Q: What does PET-OMat-S (machine-learned potential) give for orthorhombic Cr2Fe [Fmmm]?
A: The G_VRH is 99.16 GPa, the E_VRH is 248.0 GPa, the VRH Poisson's ratio is 0.251, the longitudinal wave velocity of the polycrystalline aggregate is 6.208 km s⁻¹, the transverse elastic wave velocity in the polycrystal is 3.582 km s⁻¹ and the θD from elastic constants is 525.3 K.

Task: estimate the MACE-MPA-0 (machine-learned potential) result for orthorhombic NiCu8In5 [Amm2].
Answer: lowest optical-branch frequency at the BZ center (negative for an imaginary mode) 25.82 cm^-1

Q: What does PBEsol give for monoclinic Au8Cd3 [C2/m] (lattice parameters set to Au8Ag3 values)?
A: The N(E) within ~0.4 eV of EF is 0.277 states/eV per atom.

Task: estimate the r2SCAN result for orthorhombic V3PtB4 [Pmmm] ((001) biaxial strain, ε = +1.5%).
Answer: lattice parameter a 3.020 Å, length of lattice vector b 3.155 Å, unit-cell parameter c 8.038 Å, calculated density 8.480 g/cm^3, average nearest-neighbour interatomic distance 1.995 Å and minimum first-shell coordination distance d_min of Pt 2.247 Å

Q: What does PBEsol give for Sc3Ag3VTe8 [R-3m] (at 6 GPa)?
A: The average volume per atom is 24.0 Å³/atom.

Task: estimate the LDA result for hexagonal ZnPbTi4N2 [P-6m2] ((0001) biaxial strain, ε = +1.6%).
Answer: average volume per atom 13.7 Å³/atom

Task: estimate the HSE06 result for rhombohedral In2Ga2Al3Sb7 [R3m].
Answer: calculated band gap Eg 0.57 eV

Q: What does PBE+U give for Li2ZnNiF7 [Ima2]?
A: The average volume per atom is 12.3 Å³/atom.

Q: What does r2SCAN give for tetragonal YTeSe2O [P4/nmm]?
A: The average volume per atom is 22.3 Å³/atom.

Q: What does LDA give for orthorhombic CuAlSSe [I212121] ((010) biaxial strain, ε = +2%)?
A: The calculated minimum vertical band gap is 1.447 eV.

Q: What does mBEEF give for tetragonal NaLuRhSb [P4222]?
A: The N(E) within ~0.4 eV of EF is 0.365 states/eV per atom.

Q: What does RPA@r2SCAN give for VSiC2 [R3m]?
A: The E_form is 0.09 eV/atom.